Simulation summary

Within HSE06//r²SCAN+rVV10, bare rutile TiO2(110) (remark: a thin slab's edges, which may be those of its other face) is found to have a conduction-band minimum (CBM) referenced to vacuum of -4.88 eV.